DFT results

[rev-vdW-DF2] chalcopyrite CdGeAs2 [I-42d], Bi substituting for Ge, 1 in 10: calculated gap between filled and empty levels = 0.000 eV
[PBEsol+DMFT] CuMn2Se4 [Fd-3m], neutral Se-on-Cu antisite, 28-atom cell: largest lasting moment of a d shell in the paramagnet = 3.742 μB, largest instantaneous moment of a d shell = 3.895 μB
[PBEsol] Sc6BiSe3 [P2_1/m]: density of states within about 0.4 eV of the Fermi level = 0.713 states/eV per atom, shear modulus (Hill average) = 31.32 GPa, Young's modulus (Hill average) = 81.72 GPa, Poisson's ratio (Hill average) = 0.304, longitudinal speed of sound in a polycrystal = 4.529 km/s, transverse speed of sound in a polycrystal = 2.401 km/s
[rVV10] AsP3 [R3m], Se atom occupying an As lattice site (SeAs), on 1 of 16 sublattice sites (remark: doubtful): substitution energy = 0.89 eV
[r2SCAN] PdTl6 [P4/mmm]: volume = 27.9 Å³ per atom
[r2SCAN] CsAgSnCl6 [P312]: elastic constant C33 = 16.17 GPa, elastic constant C44 = 5.90 GPa, Poisson's ratio (Hill average) = 0.368, longitudinal speed of sound in a polycrystal = 2.542 km/s, transverse speed of sound in a polycrystal = 1.161 km/s, elastic Debye temperature = 119.5 K
[vdW-DF3-opt2] CaIrP [P213], (001) surface, 12.3 Å film: density of states within about 0.2 eV of the Fermi level = 0.493 states/eV per atom
[HISS] Pd3Au4Cu [C2/m], (010) surface, thickness t = 8.0 Å: density of states within about 0.2 eV of the Fermi level = 0.174 states/eV per atom
[mBEEF] Ti4AlSiC2 [P-6m2], neutral interstitial C (C_{i}), 32-atom supercell, referenced to the pure elements (remark: doubtful: it includes the strain energy of another functional's geometry): defect formation energy = 1.24 eV
[r2SCAN] Mn2Ge [P6_3/mmc], Zn atom occupying a Ge lattice site (ZnGe), on 1 of 12 sublattice sites: lattice constant a = 4.254 Å, lattice constant c = 5.287 Å, mean distance from the doped site to its 11 nearest neighbours = 2.684 Å, change in volume per atom = 0.720 %
[WC] Ca2La2Ru [P4/mmm], neutral Ca-on-La antisite, 30-atom cell, from the pure elements (remark: doubtful: it includes the strain energy of another functional's geometry): defect formation energy = 0.20 eV
[HSE06] TiNb3Ga2, (010) slab, approximately 13 Å thick, indexed in the ordered unit cell, with In on the outermost Ga sites: calculated band gap = 0.00 eV
[r2SCAN+rVV10] Ni3V2O8 [Cmce], Al substituting for V, 1 in 4: net spin moment of the cell = 10 μB, largest spin moment on one atom = 1.614 μB
[r2SCAN] SiSbSe3, neutral Sb vacancy defect (VSb) in a sheet, calculated in a cell of 30 atoms (remark: doubtful): work function = 5.77 eV
[HSE06] Sc3NiAl5 [P-62m]: calculated band gap = 0.00 eV
[r2SCAN+D3(BJ)+SOC] Hg2ZnS3 [Cmc21], (010) surface, 3.5 Å film: calculated smallest direct gap = 1.691 eV
[PBEsol] Mn3B2 [P4/mbm], neutral B vacancy defect (VB), calculated in a cell of 40 atoms: density of states within about 0.4 eV of the Fermi level = 0.948 states/eV per atom, spin polarisation near the Fermi level = 32.97 %, largest spin moment on one atom = 1.348 μB
[PBEsol] RhSn4 [P4/nbm]: energy of formation = -0.31 eV per atom
[HSE06] Zn3Sn2O7 [Cmc2_1], Cd atom occupying a Zn lattice site (CdZn) (site 2 of 2), on 1 of 12 sublattice sites: lattice constant a = 18.82 Å, lattice constant b = 5.339 Å, lattice constant c = 5.347 Å, mean distance from the doped site to its 4 nearest neighbours = 2.190 Å, change in volume per atom = 0.964 %
[TM] Y4O3 [Fmmm]: density of states within about 0.4 eV of the Fermi level = 0.579 states/eV per atom
[PET-OMAD-S (machine-learned potential)] KAg2SbSe4 [I-42m], (100) surface, 7.0 Å film (remark: doubtful: the cells may differ in a second way, such as a distortion that only some of them made, so their differences needn't come from the stated change): surface energy = 0.14 J/m²
[SOGGA11] Ba2TlNbO6 [R-3], neutral Tl-on-Ba antisite, 30-atom cell (remark: doubtful: the moment doesn't fit the electron count, so bands are partly filled on this k-mesh): net spin moment of the cell = 0.875 μB, largest spin moment on one atom = 0.264 μB
[HISS] Ca2PdCuAl4 [Amm2], (010) surface, thickness t = 8.3 Å: work function = 3.88 eV
[vdW-DF-cx] MgCu2SiS4 [Pmn21], Pd substituting for Si, 1 in 4 (remark: doubtful: it includes the strain energy of another functional's geometry): substitution energy = 2.85 eV
[SevenNet-0 (machine-learned potential)] VPdAu [I4mm]: volume = 15.6 Å³ per atom
[LMBJ] Ga2NP [P1]: mean electron mass = 0.21 electron masses
[PBEsol] Sc2SbSe [R-3m]: elastic constant C13 = 61.53 GPa, elastic constant C33 = 123.3 GPa, elastic constant C44 = 66.83 GPa, Poisson's ratio (Hill average) = 0.257, longitudinal speed of sound in a polycrystal = 5.063 km/s, transverse speed of sound in a polycrystal = 2.897 km/s
[HSE06] CrB-type YGe [Cmcm], (110) surface, thickness t = 11.8 Å: calculated band gap = 0.00 eV [experimental value: bulk YGe (Cmcm): band gap 0 eV (metallic, no gap)]
[HSE06] CoPd2Al3 [P4/mmm], (101) surface, thickness t = 11.1 Å: density of states within about 0.2 eV of the Fermi level = 0.284 states/eV per atom, spin polarisation near the Fermi level = 4.07 %, largest spin moment on one atom = 1.560 μB
[PBEsol] manganese gallium oxide [I-4], neutral O vacancy defect (VO), calculated in a cell of 35 atoms: calculated widest gap near the Fermi level = 0.960 eV, calculated gap between filled and empty levels = 0.960 eV
[r2SCAN+rVV10] tetrapotassium cadmium hexachloride [R-3c], neutral Cd-on-K antisite (CdK) (8-fold site), 44-atom supercell, referenced to the pure elements: defect formation energy = 3.91 eV
[rev-vdW-DF2] Sr2Pt2Sn [C2/c], (100) surface, thickness t = 9.8 Å (remark: doubtful: it includes the strain energy of another functional's geometry): surface energy = 0.91 J/m²